DFT results

La2SnO4 (space group C2/c) / PET-MAD, harmonic, on a structure that the potential relaxed and DFT didn't / frequency of the softest zone-centre optic mode with a machine-learning interatomic potential (negative when imaginary): 55 cm-1 / highest zone-centre mode wavenumber from an ML force field neglecting LO/TO splitting: 592 cm-1 / phonon ω_min over cell-doubling q (ML potential, < 0 if imaginary): 25 cm-1 / wavenumber of the largest imaginary mode from a machine-learned force field (written as negative, 0 if absent): 0 cm-1 / MLIP maximum phonon frequency: 599 cm-1 / average phonon frequency from a machine-learning interatomic potential: 253 cm-1
ordered Ta0.5Nb0.5Te2 (space group P2_1/m), nonmagnetic calculation / r2SCAN+rVV10 / density: 8.16 g/cm^3 / cohesive energy of the solid: 4.65 eV atom⁻¹ / total density of states (TDOS) at E_F: 0.471 per eV per atom
BeFe4SiV2(0001) surface (space group R-3m), nonmagnetic calculation / r²SCAN / specific surface energy: 3.79 J/m²
InRuSn2 (space group I4/mmm), nonmagnetic calculation / r²SCAN / formation energy from the elements: -0.07 eV atom⁻¹
MoNi4P (space group Pmma) / r²SCAN / calculated E_g: 0.00 eV
Fe3Te (space group P63/mmc) / r²SCAN / volume: 15.8 Å3/atom
Al3C (space group P21/c) / r²SCAN / formation energy from the elements: -0.06 eV atom⁻¹
lithium beryllium phosphate (LiBePO4) (space group R3) / r²SCAN / bulk elastic modulus: 110 GPa
AsSc2Si (space group Cmcm), nonmagnetic calculation / r²SCAN / bulk elastic modulus: 95 GPa
AlB8 (space group C2/m) / r²SCAN / volume: 7.9 Å3/atom
F3Mg3N (space group Pm-3m) / r²SCAN / bulk elastic modulus: 120 GPa
Fe3RhO6 (space group Pna21) / r2SCAN+U / magnetic moment per atom: 0.00 Bohr magnetons per atom
Cu2O6Se (space group P-1) / r2SCAN+rVV10 / maximum local magnetic moment: 0.65 μ_B / saturation magnetization: 0.00 T / energetic preference for ferromagnetism over the lowest-lying alternative ordering: -21 meV per magnetic atom
CoCuMgNiSe4 (space group P6_3/mmc) / r2SCAN+rVV10 / calculated E_g: 0.00 eV
SrAlO2F (space group P1) / r²SCAN / density: 3.80 g/cm^3 / energy relative to competing phases: 63 meV per atom / cohesive energy of the solid: 5.94 eV atom⁻¹
palladium dioxide (PdO2) (space group P-3m1) / r2SCAN+U / density: 6.49 g/cm^3 [measured: PdO2 (rutile, P42/mnm): density 7.44 g/cm³ (powder, pycnometric)]
MgAl3GeN5 (space group Pmn21), no spin / r²SCAN / volume: 10.9 Å3/atom
CoFeMgSc3 (space group R3m) / r²SCAN / formation energy from the elements: 0.03 eV atom⁻¹
RuGe2 (space group C2/m) / r²SCAN / magnetic moment per atom: 0.00 Bohr magnetons per atom
AlCaO2 (space group P1) / r²SCAN / formation energy from the elements: -2.96 eV atom⁻¹
Pt3AgO (space group Pm) / r²SCAN / formation energy from the elements: -0.19 eV atom⁻¹
ZnGaTe2I (space group Cm) / HSE06 / calculated minimum vertical gap between the valence and conduction bands: 2.32 eV / calculated energy gap including spin-orbit interaction: 1.75 eV
Cr2RuS5 (space group C2/c) / r2SCAN+rVV10 / formation energy from the elements: -0.82 eV atom⁻¹
BFeNi (space group Fmmm) / r²SCAN / bulk elastic modulus: 246 GPa